First-principles data

Compound	Space group	Case	Functional	Result
Ir3Si	I4/mcm, #140	-	r²SCAN	⟨σ_abs⟩/V over the 700–1350 nm band for a small sphere in H₂O 3.2 μm² per μm³; ⟨σ_abs⟩/V over the 400–700 nm band for a small sphere in H₂O 7.4 μm² per μm³
LiSrPt	Pnma, #62	-	r²SCAN	⟨σ_abs⟩/V over the 700–1350 nm band for a small sphere in H₂O 12.3 μm² per μm³; ⟨σ_abs⟩/V over the 400–700 nm band for a small sphere in H₂O 22.3 μm² per μm³
pyrite-type NiAs2	Pa-3	-	r²SCAN	⟨σ_abs⟩/V over the 700–1350 nm band for a small sphere in H₂O 2.2 μm² per μm³; ⟨σ_abs⟩/V over the 400–700 nm band for a small sphere in H₂O 7.4 μm² per μm³
ZrCuSi	Pnma, #62	-	r²SCAN	⟨σ_abs⟩/V over the 700–1350 nm band for a small sphere in H₂O 5.7 μm² per μm³; ⟨σ_abs⟩/V over the 400–700 nm band for a small sphere in H₂O 13.0 μm² per μm³
MgCuAl	Pnma, #62	wavelength: 633, thickness: 10	r²SCAN	⟨σ_abs⟩/V over the 700–1350 nm band for a small sphere in H₂O 2.7 μm² per μm³; average interband ε2 from 800 to 2500 nm 57.3
SrRh4Ga3Ge3	P-6m2, #187	-	r²SCAN	⟨σ_abs⟩/V over the 700–1350 nm band for a small sphere in H₂O 4.2 μm² per μm³; ⟨σ_abs⟩/V over the 400–700 nm band for a small sphere in H₂O 21.2 μm² per μm³
Ba3PdGa5	P-62m, #189	wavelength: 633, thickness: 10	PBEsol	⟨σ_abs⟩/V over the 700–1350 nm band for a small sphere in H₂O 6.1 μm² per μm³; average interband ε2 from 800 to 2500 nm 32.5
CaPdCd2	Cmcm, #63	-	r²SCAN	⟨σ_abs⟩/V over the 700–1350 nm band for a small sphere in H₂O 3.6 μm² per μm³; ⟨σ_abs⟩/V over the 400–700 nm band for a small sphere in H₂O 28.9 μm² per μm³